## Sr4Ti3O10 in the Ruddlesden-Popper structure, (001) film clamped to the lattice of SrVO3, space group Cmce, the ideal Ruddlesden-Popper cell's axes a ≤ b
DFT (LDA) results
remark: not checked against measurements
unit cell parameter a: 3.776 Å
length of lattice vector b: 3.776 Å
lattice constant c: 28.215 Å
volume per formula unit: 201.17 Å3
mean metal–anion–metal bridging angle between octahedra: 170.4 deg

## isolated neutral Al–Bi atom pair, lowest electronic state found, the interaction energy over the bare nuclei's repulsion
scalar-relativistic r²SCAN results
remark: not checked against measurements
screening function of the repulsive pair potential at 0.6 Å: 0.0354
screening function of the repulsive pair potential at 0.7 Å: 0.0251
screening function of the repulsive pair potential at 0.8 Å: 0.0178
screening function of the repulsive pair potential at 0.9 Å: 0.0125

## Zn(C2H5)(dmap) adsorbed on Ni(111), dmap: 1-dimethylamino-2-propoxide
rev-vdW-DF2 results
change in zero-point energy upon adsorption: 0.02 eV
q_Bader(ads): -0.17 e
adsorption-induced work function shift Δφ for a surface area of 1.32 nm² per adsorbate: -1.37 eV
harmonic ν_max of the adsorbate: 3051 cm-1

## gas-phase reaction GaHCl2 → GaCl2 + H
a collision-limit estimate on ωB97M(2)//PBE0-D3(BJ) results
remark: not checked against measurements
upper-limit estimate of log10(k∞ / s⁻¹) at T = 200 °C: -19.4
upper-limit estimate of log10(k∞ / s⁻¹) at T = 300 °C: -13.1
upper-limit estimate of log10(k∞ / s⁻¹) at T = 400 °C: -8.7

## diamond cubic Si (No. 227), Au_Si–Sb_Si center, net spin 1 μB at charge +1 and 2 μB at charge 0
DFT (r2SCAN) results
remark: the spin is unsure
mass-weighted lattice relaxation ΔQ between the +1 and 0 charge states: 1.58 amu^½ Å
ΔR_max between charge states +1 and 0: 0.09 Å

## elementary step C2H5* → C2H4* + H* on the Si-terminated (011) surface of IrSi (axes b < a < c)
optB88-vdW//rev-vdW-DF2 results
remark: the same calculation in rev-vdW-DF2 missed its lab check
forward activation barrier from the adsorbed reactant: 1.36 eV

## WC (No. 187), vacancy-mediated Mg diffusion, on W's site, paired with a vacancy of W
optB86b-vdW on r²SCAN geometries results
remark: not checked against measurements; activation energies built on it missed their lab check
Em in the (001) plane: 3.37 eV
upper-bound activation energy for migration in three dimensions: 4.01 eV
highest transition-state energy among the impurity hops, referenced to the ground-state impurity–vacancy complex: 1.18 eV

## α-cristobalite SiO2(101) with 4.9 single silanols per nm², reaction O-H* + GeMe4 → O-GeMe3* + CH4 (first ligand exchange), 1.63 nm² cell
r²SCAN+rVV10 results
zero-point correction to the barrier height measured from the adsorbed reactants: -0.02 eV
ΔE_ZPE of the TS, referenced to infinitely separated reactants: -0.01 eV
zero-point energy correction to the adsorption energy before reaction: 0.01 eV
ZPE correction to the reaction energy from separated reactants to separated products: -0.01 eV

## amorphous Si3N4 with surface densities of 4.3 NH2 and 4.3 NH per nm², reaction N-H* + HfCp2Me2 → N-Hf(C5H5)2Me* + CH4 (HfCp2Me2 = bis(cyclopentadienyl)dimethylhafnium), 1.16 nm² cell
ωB97M-V//r²SCAN+rVV10 results
remark: r2SCAN+rVV10 missed its lab check on barriers; its edge-sharing tetrahedra may be unusually reactive; one patch of a glass that a learned potential made; the slab has a lower form
transition-state energy relative to the adsorbed state: 1.11 eV
transition-state level, with the zero of energy at the separated reactants: 0.13 eV

## H_i near the HfO2/SiO2/Si0.75Ge0.25(001) interface (Si0.75Ge0.25 strained to Si), 1.0 Å into the Si0.75Ge0.25 from interface 1, the upper (001) face of Si0.75Ge0.25 against SiO2, bonded to 2 Si at charge +1, bonded to 1 Si at charge -1, Fermi level at the VBM of Si0.75Ge0.25, against H2 molecules
HISS results
remark: one site in one model; probably a metastable form; its depth differs with its charge; not checked against measurements
formation energy, charge state -1: 1.99 eV

## SiO2 on the polar planes of GaN, Ga atom (bonded to 3 N at 1.87 to 1.89 Å; 0.0 Å from the defect's centre; 1.1 Å into the GaN from the interface at the Ga face (0001) of GaN) at a Ga dangling bond (backed by three N) (charge +1; 1.1 Å into the GaN from the interface at the Ga face (0001) of GaN) in a stack
HSE06 ΔSCF results
remark: atoms' shifts narrowly missed their lab check; one small model of the interface
Ga 2p core-level shift relative to the same atom in the defect-free structure: 1.87 eV

## sinoite (Si2N2O), Ti_Si center, charge -1, spin 1/2, about C1 symmetry, nucleus: Si with 1 O at 1.64 Å and 3 N at 1.67 to 1.75 Å, 2.99 Å from the atom with the most spin
DD-PBE0 on HSE06 geometries results
∫(ρ↑ − ρ↓) dV over the atom's Voronoi cell: 0.005 electrons

## bare TiN(100) versus amorphous Si3N4 with 4.3 NH2 and 4.3 NH per nm², initial uptake of (1-ethyl-1,4-cyclohexadiene)(ethylbenzene)ruthenium after the inhibitor acetylacetone (enol) (100 Pa; a full layer wherever it stays), precursor at 10 Pa
transition-state theory on optB88-vdW//r²SCAN+rVV10 (no better than guessing on published processes) results
remark: r2SCAN+rVV10 missed its lab check on sticking probabilities; first steps on ideal surfaces, not a film's selectivity; one patch of a glass that a learned potential made; the slab has a lower form; this approach missed its lab check on selectivity; uptake on Si3N4 is rough; uptake on TiN(100) may be too low
log10(rate on TiN(100) / rate on Si3N4) at 150 °C: -30.5
log10(rate on TiN(100) / rate on Si3N4) at 250 °C: -25.0
log10(rate on TiN(100) / rate on Si3N4) at 350 °C: -21.2

## polar o-phase (Pca21) Hf0.5Zr0.5O2 (100) film with 6 layers of metal ions and vacuum on both sides, polar axis c, Hf and Zr in alternate planes, with 2 × (O replaced by 2 F) on each face per 26 Å² cell
r²SCAN+rVV10 results
remark: not checked against measurements
mean bond length of F bound to 1 cation (at the polarization's negative face): 1.89 Å
mean Bader charge of F bound to 1 cation (at the polarization's negative face): -0.65 e
mean cation–F bond length for 2-coordinate F on the negatively polarized surface: 2.10 Å
average Bader charge of F bonded to 2 cations at the negative polar face: -0.74 e
mean cation–O bond length for 3-coordinate O on the negatively polarized surface: 2.12 Å
average Bader charge of O bonded to 3 cations at the negative polar face: -1.33 e

## amorphous InGaZnO4 (a-InGaZnO4), O atom (neighbours Zn at 1.89 Å (which has 4 O), Zn at 1.90 Å (4 O), In at 2.08 Å (5 O); 3.85 Å from the defect) at an O vacancy holding one H (charge -1; as H on metal; the missing O was bonded to 3 In and 1 Ga; nearest metals Ga at 2.0 Å, Ga at 2.2 Å, In at 2.3 Å, In at 2.3 Å and In at 2.9 Å)
DFT (r2SCAN) results
remark: such values missed their lab check; a learned potential made the glass; metals trap two of the electrons, and in HSE06 such forms are almost never as stable as charge +1; includes a lasting rearrangement of the glass
¹⁷O C_Q: 5.62 MHz
η (EFG): 0.37

## monoclinic (P21/c) ZrO2 with Ge on 6.25% of the cation sites, clamped to the polar phase's (001) plane at +2% biaxial strain, in its own lowest orientation, one quasi-random Zr30Ge2O64 cell
DFT (LDA) results
remark: not checked against measurements
⟨ε^S⟩, static relative permittivity: 19.5
strain-clamped static permittivity along the film normal, with both the long axis and the twofold axis in the plane of the film: 21.9
mean high-frequency relative permittivity: 5.24
smallest principal component of the clamped static dielectric tensor: 16.7
intermediate principal value of the clamped static dielectric tensor: 19.9
maximum principal value of the clamped static dielectric tensor (constant strain): 21.9

## hydroxylated (0001) slab of wurtzite ZnO (bridging OH: 5.6 nm⁻²), C atom (in C6H18N3Zr; bonded to 3 H and N; one of 6 alike) of the adsorbed product of the step O-H* + Zr(NMe2)4 → O-Zr(NMe2)3* + HNMe2, coverage 0.92 per nm²
r²SCAN ΔSCF on r²SCAN+rVV10 geometries results
remark: its lab check passed, but had no case like this; the slab has an unscreened polarization field; the slab's own field lowers the top's lines by roughly 0.2 eV against the substrate's; the product may have lower forms
C 1s XPS binding energy referred to the vacuum level of the surface before adsorption and calibrated to a single measured peak: 288.64 eV

## (OH + H)/AlN(10-10) (one Al-OH bond per top Al, one N-H bond per top N), surface O atom (bonded to H and Al; accepting an H bond from N; level with the surface's top heavy atom; one of 6 alike)
r²SCAN+rVV10 results
remark: the surface is metastable, as it has a lower form
r(O-H): 0.96 Å
r(O-Al): 1.74 Å
H···A contact length of the accepted hydrogen bond (D = N): 2.23 Å

## AlAu4 (No. 198), r2SCAN structure
LAK + Boltzmann transport with a constant mean free path results
remark: not checked against measurements
Δρ⊥/ρ0 (orbital, averaged over three axes, Bλ = 100 T·nm): 4.2 %
Δρ⊥/ρ0 (orbital, averaged over three axes, Bλ = 1000 T·nm): 110 %
longitudinal orbital MR (three-axis average, field × mean free path = 100 T nm): 2.0 %
longitudinal orbital MR (three-axis average, field × mean free path = 1000 T nm): 30 %

## RuH2(CO)3⁻ formation through loss of neutral CO in DEA to gaseous RuH2(CO)4
ωB97M-V//ωB97X-D3(BJ) results
remark: not checked against measurements
thermochemical threshold Eth(0 K): -0.03 eV

## P21/c HfO2 with 3.12% of the cations replaced by Ba, charge-balanced by O vacancies at 1.56% site concentration, clamped to the polar phase's (001) plane at 0% biaxial strain, in its own lowest orientation, one quasi-random Hf31BaO63 cell
r²SCAN+rVV10 results
mean atomic charge of Ba from Bader analysis: 1.53 e
mean atomic charge of Hf from Bader analysis: 2.72 e
mean atomic charge of O from Bader analysis: -1.36 e

## the gas-phase dissociation CF3CN → CF3 + CN, parent molecule: trifluoroacetonitrile
r²SCAN-D4//ωB97X-D3(BJ) results
remark: not checked against measurements
bond cleavage energy at 0 K: 4.62 eV

## aqueous-phase ligand substitution ([Ag(H2O)5]⁺ + C2H8N2 → [Ag(C2H8N2)(H2O)2]⁺ + 3 H2O), ligand, in any protonation state: ethylenediamine
PBE0-D3(BJ)/SMD//B3LYP-D4 with no outer waters results
remark: the same calculation in ωB97M-V/SMD missed its lab check; the method's mean absolute error on like measurements is 8.8 log units; a structure keeps a stray imaginary mode
log K for binding at 25 °C: 10.3

## HCl-induced Si–O bond scission in Si(OSiH3)2(CH3)–OSiH3 (low-k OSG cluster model) in water, 3 further explicit waters, etchant at 1 mol/L, its parts already together, direct path with no adduct
r²SCAN-D4/SMD//B3LYP-D4 results
remark: this method missed its lab check
Gibbs free energy of the reactant complex relative to the separated reactants at 25 °C: 34.0 kJ mol⁻¹
free energy of activation for Si–Cl bond formation with Si–O bond cleavage and 2 hydrogen transfers at 25 °C, measured from the isolated reactants: 101.2 kJ mol⁻¹
ΔGPC relative to isolated reactants (T = 25 °C): 78.2 kJ mol⁻¹